First-principles data

formula & symmetry & theory & calculated lowest direct energy gap at the G0W0 level including spin–orbit interaction [eV] & calculated G0W0+SOC direct–fundamental gap difference [eV] \\
\hline
Mg2CdSeS2 & Cmc21 & G0W0@r²SCAN (with r²SCAN's spin-orbit coupling added) & 4.07 & 0.00 \\
LaSeS & P21/c, No. 14 & G0W0@r²SCAN (with r²SCAN's spin-orbit coupling added) & 1.83 & 1.34 \\
MgInSbTe & R3m, No. 160 & G0W0@r²SCAN (with r²SCAN's spin-orbit coupling added) & 1.12 & 0.00 \\
ordered Ga0.75Al0.25N & P63mc, No. 186 & G0W0@r²SCAN (with r²SCAN's spin-orbit coupling added) & 4.16 & 0.00 \\
NbO2I & Ama2, No. 40 & G0W0@r²SCAN (with r²SCAN's spin-orbit coupling added) & 2.34 & 0.14 \\
In2Si2O7 (indium pyrosilicate) & C2/m, No. 12 & G0W0@r²SCAN (with r²SCAN's spin-orbit coupling added) & 5.81 & 0.06 \\
BiMgCdAlTe2 & Imm2, No. 44 & G0W0@r²SCAN (with r²SCAN's spin-orbit coupling added) & 0.70 & 0.03 \\
Y2Mo4O15 & P21/c, No. 14 & G0W0@r²SCAN (with r²SCAN's spin-orbit coupling added) & 5.80 & 0.05 \\
Cs5SiBiAs2 & P21/m, No. 11 & G0W0@r²SCAN (with r²SCAN's spin-orbit coupling added) & 1.26 & 0.09 \\
MgZn4Be3Te8 & P-4, No. 81 & G0W0@r²SCAN (with r²SCAN's spin-orbit coupling added) & 3.06 & 0.00 \\
Ca3V2O8 (tricalcium divanadate) & C2/m, No. 12 & G0W0@r²SCAN & 6.15 & 0.13 \\
MgNb2O4 & Pbcn, No. 60 & G0W0@r²SCAN (with r²SCAN's spin-orbit coupling added) & 2.37 & 0.11 \\
Sn3Ta4O13 & R3m, No. 160 & G0W0@r²SCAN (with r²SCAN's spin-orbit coupling added) & 4.06 & 0.04 \\
CaRe2O8 (calcium perrhenate) & P213, No. 198 & G0W0@r²SCAN (with r²SCAN's spin-orbit coupling added) & 7.77 & 0.02 \\
2H-SnS2 & P-3m1 & G0W0@r²SCAN (with r²SCAN's spin-orbit coupling added) & 2.85 & 0.55 \\
TiSi2O6 & C2, No. 5 & G0W0@r²SCAN & 7.79 & 0.08 \\